DFT results

formula & space group & system & method & remark & surface energy [J/m^2] \\
\hline
tetragonal Sr2ZnF2 (102) surface & I4/mmm, #139 & - & r2SCAN & - & 0.5 \\
tetragonal Cs2AgGaBr4Cl2 (111) surface & I4/mmm, #139 & - & r2SCAN+rVV10 & - & 0.2 \\
orthorhombic Y2Au6Cd (310) surface & Immm, #71 & - & r2SCAN & - & 0.8 \\
monoclinic magnesium nitride (001) surface & C2/m, #12 & - & r2SCAN & - & 1.1 \\
monoclinic FeIrSb5Te (001) surface & C2/m, #12 & non-spin-polarized & r2SCAN & may be polar & 1.0 \\
Y2Ni2O7 & Fd-3m & (111) surface, no spin & r2SCAN+U & may be polar & 1.4 \\
wurtzite Ge0.5Si0.5 (0001) surface & - & - & r2SCAN & may be polar & 1.6 \\
LaPt2Si2 & I4/mmm & (103) surface & r2SCAN & - & 1.1 \\
orthorhombic Cu2CdBS3Br (010) surface & Pmn21, #31 & - & r2SCAN & - & 0.2 \\
orthorhombic Sr3AgHClF3 (001) surface & Imm2, #44 & - & r2SCAN & - & 0.1 \\
Fe2VAl & Fm-3m & (110) surface, no spin & r2SCAN & - & 3.3 \\
monoclinic ordered Ge0.75Si0.25S2 (112) surface & C2, #5 & - & r2SCAN+rVV10 & may be polar & 0.5 \\
orthorhombic MgAl2Te4 (001) surface & Pmm2, #25 & alternative termination & r2SCAN+rVV10 & may be polar & 0.6 \\
orthorhombic Ni2InP (101) surface & Pmmn, #59 & non-spin-polarized & PBEsol & - & 1.3 \\
tetragonal niobium dioxide (103) surface & I41/amd, #141 & - & r2SCAN & - & 1.2 \\
rhombohedral Ca6La6ScGa6Al6Hf6SbO48 (02-21) surface & R-3, #148 & - & r2SCAN & may be polar & 1.4 \\